Simulation summary

| Compound | System | Functional | Remark | Result |
|---|---|---|---|---|
| aqueous half-reaction [Cu(OH)2(H2O)3] + H⁺ + e⁻ ⇌ [Cu(OH)(H2O)] + 3 H2O | - | ωB97M-V/SMD//B3LYP-D4 with no outer waters | this method missed its lab check; the method's mean absolute error on like measurements is 0.49 V | E° vs SHE 1.02 V |
| Ge atom dissolved interstitially in amorphous Ru₅₀Ta₅₀ | optimized from starting points in the largest free-volume pockets, avg. over sites | RPBE on r2SCAN geometries | not checked against measurements; a learned potential made the glass | solution energy with respect to elemental bulk Ge -0.30 eV; saddle-point solution energy of the lowest-barrier hop vs. bulk Ge 0.90 eV |
| surface reaction HCOOH_ads → HCO_ads + OH_ads on Rh(111) with a Cl precoverage of 6.0 × 10¹⁴ atoms/cm² | A = 1.01 nm² | r2SCAN+rVV10//rev-vdW-DF2 | not checked against measurements; the slab's lower magnetic state isn't used | reaction energy relative to isolated adsorbed species, without coadsorbate interactions 0.52 eV |
| gaseous SeH | - | PBE0-D3(BJ) | - | Se-H bond length (central atom to ligand) 1.468 Å; intrinsic atomic orbital (IAO) charge of the central Se atom -0.09 e; QTAIM atomic charge q(Se) at the central atom 0.09 e |
| bare RuAl(110) | surface Al atom (bonded to 6 Ru and 4 Al, and to Br of the adsorbate; 0.1 Å below the adsorbate-free surface's top heavy atom) beside reacted HBr (split into Br (on Al and Ru) and H (on Ru)), coverage 1.00 per nm² | r2SCAN ΔSCF on r2SCAN+rVV10 geometries | its lab check passed, but had no case like this; other products may be lower | EB(Al 2p3/2) − EB(substrate Al 2p3/2) 0.88 eV; initial-state component of the Al 2p3/2 binding energy shift with respect to the substrate line 0.97 eV; final-state contribution to the Al 2p3/2 core-level shift relative to the substrate peak -0.09 eV |
| amorphous SiO₂ with 4.1×10¹⁴ OH/cm² | bis(ethylcyclopentadienyl)ruthenium adsorbed on a full inhibitor layer of trimethoxy(phenyl)silane (bound by SiPh(OMe)3 + H* → SiC8H11O2* + CH4O; 2.1 per nm²), supercell area 1.45 nm², p_gas = 10 Pa | transition-state theory on optB88-vdW//r2SCAN+rVV10 | not checked against measurements; one patch of a glass that a learned potential made; the slab has a lower form; with estimated vibrations | base-10 logarithm of the equilibrium fractional coverage of the intact adsorbate at 250 °C, without reactions -5.9 |
| cleavage of the Ge–Si bond by aqueous H₂F₃⁻ in the Ge(SiH₃)(OH)₂-SiH₃ cluster model of SiGe | reactants plus 3 explicit H2O, etchant conc. 1 M, direct non-adduct route | PBE0-D3(BJ)/SMD//B3LYP-D4 | this method missed its lab check; ωB97M-V's barriers for Ge and SiGe are far above those from measured etch rates | ΔG‡ at 25 °C (maximum rise in G from the reactants or any prior minimum) 136.9 kJ mol⁻¹; common logarithm of the transition-state theory (TST) rate per bond per second in 1 molar etchant at 25 °C -11.2 |
| freestanding (100)-oriented film of rocksalt AlN (Fm-3m, 6 cation layers thick) | clean surface | r2SCAN+rVV10 | not checked against measurements | surface stress along the 2.85 Å cell edge (tensile positive) 6.13 N/m; surface stress σs perpendicular to the 2.85 Å cell vector (negative if compressive) 6.13 N/m; magnitude of the surface shear stress along the 2.85 Å cell edge 0.00 N/m |
| monoclinic ZrO₂ | Hg_Zr, net magnetization 1 μB (q = +1), 0 μB (q = 0), metastable geometry for q = +1 | HISS + one-dimensional multiphonon theory with HSE06 coupling | the host also self-traps holes; such values missed their lab check badly, and real capture can be far faster | hole-capture cross section of the 0 charge state at 300 K, direct multiphonon process 2.5e-15 cm² |
| O vacancy near the amorphous SiO₂/amorphous InGaZnO₄ interface | 1.6 Å into the amorphous SiO2 from interface 1, total charge +1, reaction: H in the O vacancy → the vacancy + H on a nearby anion | r2SCAN | one path at one site in one model; may include a change elsewhere in the stack; only H's modes are counted; not checked against measurements | ΔZPE of the forward barrier for H -0.064 eV; ZPE correction to the forward barrier (D) -0.045 eV; zero-point correction to the reverse barrier with hydrogen -0.145 eV; ZPVE correction to the reverse reaction barrier with D -0.102 eV; ΔE_ZPE (reaction, H) 0.081 eV; zero-point energy correction to the reaction energy, with deuterium 0.057 eV |
| a-Si₃N₄ with 4.3 NH₂/nm² and 4.3 NH/nm² | F atom (in HF, which has no bond to the surface; bonded to H; accepting an H bond from N, donating an H bond to F) of reacted NF3 (split into N2 (with N from the slab, with no bond to the surface), 2 × F (on Si) and HF (with H from the slab, with no bond to the surface)), 0.86 nm⁻² coverage | r2SCAN ΔSCF on r2SCAN+rVV10 geometries | not checked against measurements; one small patch, and a learned potential made the glass; the surface is metastable, as it has a lower form; other products may be lower | F 1s BE shift (reference: F attached to N in NF₃ vapor) -4.50 eV; ΔBE_initial(F 1s) vs. F bonded to N in NF₃(g) -3.97 eV; final-state term of ΔBE(F 1s) vs. gas-phase NF₃ (reference F bonded to N) -0.53 eV |
| bare TiN(100) | surface Ti atom (bonded to 5 N, and to O of the adsorbate; 0.1 Å below the adsorbate-free surface's top heavy atom; one of 2 alike) beside intact adsorbed MeSO3H, coverage 0.86 per nm² | PBEsol ΔSCF on r2SCAN+rVV10 geometries | its lab check passed, but had no case like this; at best metastable, as a reacted form is lower | EB(Ti 2p3/2) − EB(substrate Ti 2p3/2) 0.04 eV |